Simulation summary

Q: What does HSE06 give for GaCuGeS<sub>4</sub> (space group I-4, #82)?
A: The calculated band gap is 2.8 eV.

Q: What does HSE06 give for AuCeKS<sub>3</sub> (space group Cmcm, #63)?
A: The calculated band gap is 1.8 eV.

Q: What does r²SCAN+rVV10 give for YSb<sub>3</sub>Te<sub>6</sub> (space group P2<sub>1</sub>/m, #11)?
A: The calculated band gap is 0.5 eV.

Q: What does r2SCAN give for melilite-type Be<sub>2</sub>LiNa<sub>2</sub>F<sub>7</sub>?
A: The calculated band gap is 8.0 eV.

Q: What does r²SCANh give for Si2BP (space group I-42d)?
A: The calculated band gap is 1.0 eV.

Q: What does r²SCANh give for AlInCu<sub>2</sub>S<sub>4</sub> (space group I-4, #82)?
A: The calculated band gap is 1.9 eV.

Task: estimate the HSE06 result for GeBrF (space group Pnma, #62).
Answer: calculated band gap 4.0 eV

Q: What does PBEsol give for Dy5AuTl4 (space group P4/mmm) (remark: 4f levels left out)?
A: The calculated band gap is 0.0 eV.

Task: estimate the G0W0 with spin-orbit coupling result for TiGeO<sub>4</sub> (space group Cmmm, #65).
Answer: calculated band gap 3.2 eV

Task: estimate the r²SCAN+rVV10 result for ordered GaSb<sub>0.75</sub>P<sub>0.25</sub> (space group I-42m, #121).
Answer: calculated band gap 0.7 eV

Task: estimate the HSE06 result for low-temperature WLa<sub>2</sub>O<sub>6</sub>.
Answer: calculated band gap 4.8 eV

Task: estimate the HSE06 result for wurtzite-derived MoZn<sub>3</sub>N<sub>4</sub>.
Answer: calculated band gap 3.3 eV

Q: What does HSE06 give for monoclinic double perovskite MnSr<sub>2</sub>TeO<sub>6</sub>?
A: The calculated band gap is 2.4 eV.

Q: What does r²SCAN+U give for Cr<sub>2</sub>ScSbO<sub>8</sub> (space group Cm, #8)?
A: The calculated band gap is 0.7 eV.

Task: estimate the HSE06 result for CuCdGaS3 (space group C2221).
Answer: calculated band gap 1.9 eV

Q: What does HSE06+D3 give for Zn2TeSe (space group R3m)?
A: The calculated band gap is 1.6 eV.
Experimentally, ZnSe0.5Te0.5 (alloy, F-43m) has a band gap of 2.12 eV.

Task: estimate the HSE06 result for V<sub>2</sub>Ga<sub>4</sub>O<sub>9</sub> (space group C2/m, #12).
Answer: calculated band gap 3.3 eV

Task: estimate the r²SCANh result for SnAl<sub>2</sub>O<sub>5</sub> (space group Cmcm, #63).
Answer: calculated band gap 5.0 eV

Q: What does DD-r²SCANH give for Al<sub>10</sub>MgO<sub>16</sub> (space group R3m, #160)?
A: The calculated band gap is 8.7 eV.

Task: estimate the HSE06 result for Sm2(CN2)3 (space group R-3c) (remark: 4f levels left out).
Answer: calculated band gap 5.0 eV

Q: What does DD-r²SCANH with spin-orbit coupling give for ordered Mg<sub>0.5</sub>Cd<sub>0.5</sub>Se (space group Pna2<sub>1</sub>, #33)?
A: The calculated band gap is 3.1 eV.

Task: estimate the HSE06 result for Hg3BeSe4 (space group I-42m).
Answer: calculated band gap 0.8 eV

Task: estimate the r2SCAN result for GeIrS (space group P2<sub>1</sub>/c, #14).
Answer: calculated band gap 0.4 eV

Q: What does r2SCAN give for Zr<sub>2</sub>Hf<sub>2</sub>C<sub>3</sub>O (space group C2/m, #12)?
A: The calculated band gap is 0.0 eV.